First-principles data

formula & symmetry & system & functional & remark & result \\
\hline
RhIr₃P₂ & I4₁md & - & DFT (r2SCAN) & - & volumetric mass density 14.50 g cm⁻³; energy relative to competing phases 1 meV atom⁻¹; atomisation energy per atom 6.17 eV per atom; DOS at EF 0.27 per eV per atom \\
Ga₃Te₂S & C2/m & - & optB86b-vdW & - & V/N 28.1 Å³/atom \\
Cd3In2Sn3O12 & P21/m & - & DFT (r2SCAN) & - & V/N 12.2 Å³/atom \\
NbNi₆Al & P4/mmm & (113)-oriented surface, NSP calculation & DFT (r2SCAN) & - & surface energy per unit area 2.55 J/m^2 \\
ScAlO₃ & R3c & (0001)-oriented surface & DFT (r2SCAN) & may be polar & surface energy per unit area 1.99 J/m^2 \\
Mg₆Cr₂RhV₉O₂₄ & C2/m & - & DFT (r2SCAN) & - & calculated band-gap energy 0.46 eV \\
La3BiO3 & Pnnm & (010) surface & DFT (r2SCAN) & - & ionization energy 2.06 eV \\
TlAgCd₂S₄ & Pmn2₁ & - & r²SCAN+rVV10 & - & shear modulus 14 GPa; Young's modulus 38 GPa \\